Computed values

crystal  symmetry  system  method  remark  result
MgSc$_3$In$_2$  -  thin (110)-oriented layer, thickness ≈ 8 Å  DFT (LDA)  -  work function Φ 4.15 eV
B2 VRu  Pm$\bar{3}$m  Mo$_{\mathrm{V}}$ center, 1 out of 16  r2SCAN+rVV10  -  electronic density of states near the Fermi level (within about 0.4 eV) 1.230 states/eV per atom
Sr$_3$Sc$_4$O$_9$  R3  Sn$_{\mathrm{Sc}}$ center (site 2 of 4), 1 out of 8  DFT (r2SCAN)  doubtful: the moment doesn't fit the electron count, so bands are partly filled on this k-mesh  total magnetic moment per cell 0.875 μ_B; maximum local spin moment 0.161 μ_B
Ir10NiPd  I4/mmm  -  PET-OMat-S (machine-learned potential)  -  Hill-averaged shear modulus G$_H$ 173.1 GPa; polycrystalline Young's modulus (Hill) 434.6 GPa; highest phonon frequency at q = 0 for the cell used in the calculation 211.2 cm^-1; mixing energy relative to Ir$_5$Ni and Ir$_5$Pd in the P4/mmm structure 9.003 meV/atom; isotropic Poisson ratio (VRH) 0.255; longitudinal sound velocity v$_l$ (polycrystalline) 5.109 km s⁻¹